Calculated properties

* Sc3AuO6 (space group P-1): HSE06 hybrid DFT calculated lowest direct bandgap 3.641 eV
* RbTmSe2 (space group R-3m): SevenNet-l3i5 (machine-learned potential) Voigt–Reuss–Hill shear modulus 20.63 GPa, Young's modulus E in the Hill approximation 51.80 GPa, c11 67.89 GPa, c12 19.51 GPa, c13 20.34 GPa, c33 61.70 GPa
* Al2CuAsSe2 (space group No. 119), constrained to the CuAl2PSe2 lattice: r2SCAN meta-GGA avg. NN distance r_NN 2.392 Å, mean bond length between the As site and its 4 nearest neighbours 2.409 Å
* Li4FeAs2 (space group Immm): HISS net magnetization 0.52 μB/atom
* AgCo3CuAl3 (space group P4mm): DFT (PBEsol) density of states within about 0.2 eV of the Fermi energy 0.748 states/eV per atom, spin polarisation near the Fermi level -54.57 %, highest spin magnetic moment among all atomic sites 1.635 μB
* SnAg4Mg (space group No. 216): PET-OMat-S (machine-learned potential) lowest optical-branch frequency at the BZ center (negative for an imaginary mode) -30.18 cm-1
* LaMnIn5 (space group P4/mmm), -1% biaxial strain in the (100) plane: DFT (PBEsol) net magnetization 0.37 μB/atom
* MnCaBaO4 (space group No. 107), uniaxial strain ∥ [001]: +1.5%, transverse dimensions constant: r2SCAN+rVV10 (remark: doubtful) direction-averaged hole mass m_h (harmonic mean) 1.420 m₀
* Zn6Te5O (space group I222): MACE-MPA-0 (machine-learned potential) formation energy -0.43 eV per atom
* Au2BaGeS2Se2 (space group No. 18): HSE06 hybrid DFT V/N 27.2 Å^3/atom
* AlZr3C (space group No. 221): WC (remark: doubtful: it includes the strain energy of another functional's geometry) formation energy -0.57 eV per atom
* C36H30N4 (space group No. 2), under 2 GPa: r2SCAN+D3(BJ) lowest optical-branch frequency at the BZ center (negative for an imaginary mode) 63.05 cm-1
* InAlAs2 (space group P3m1): HSE06@PBE calculated lowest direct bandgap 1.164 eV
* SnTiBr6 (space group C2/m), on the lattice of SnZrBr6: HSE06+D3 calculated band-gap energy 1.65 eV
* AuK2Rb2Br2Cl (space group No. 10): PET-OMat-S (machine-learned potential) formation energy -1.52 eV per atom
* Sn2Os (space group No. 140), uniaxially strained by -1.5% along [100]: r2SCAN meta-GGA V/N 19.7 Å^3/atom